Calculations on GaAlN2(11-20) surface (space group P3m1) (slab thickness = 6.3 Å) with RPBE yield an electron affinity χ of 3.47 eV.